DFT-r2SCAN run on Pr2CuGa7 (P4mm) finished: B0 = 81 GPa
DFT-r2SCAN run on FeRh5Ga4 (R-3m, rhombohedral) finished: B0 = 215 GPa